DFT results

Compound & Space group & Method & Result \\
\hline
AsGa$_2$In$_2$P$_3$ & C2 & r²SCAN+D3(BJ) & energy relative to the composition-weighted average of InGaP$_2$ and InGaAs$_2$ in their I$\bar{4}$2d forms 3.175 meV/atom \\
ordered Zn$_{0.25}$Cd$_{0.75}$Te & Pmm2 & PET-MAD-S 1.6 (machine-learned potential) & ΔH$_f$ -0.58 eV per atom \\
CaRh2GaSi & I4mm & r²SCAN & ΔH$_f$ -0.93 eV per atom \\
Al$_6$CuSi$_2$ & P$\bar{6}$2m & MS-B86bl & ΔH$_f$ 0.02 eV per atom \\